{"compound": "gas-phase silylation reaction Nb(N(CH3)2)5 + Si2H6 → Nb(N(CH3)2)4(SiH3) + SiH3N(CH3)2", "method": "ωB97X-D3(BJ)", "reacting Nb-N bond length in reactant 1 [angstrom]": 2.03, "Nb-N Mayer BO (reacting bond, reactant 1)": 0.93, "net charge on the Nb atom in reactant 1 by Hirshfeld partitioning [e]": 0.85, "second-reactant Si-Si bond length for the bond that reacts [angstrom]": 2.33, "order of the reacting silicon-silicon bond in the second reactant from Mayer analysis": 0.95, "Hirshfeld charge q(Si) at the reaction centre of the second reactant [e]": 0.2}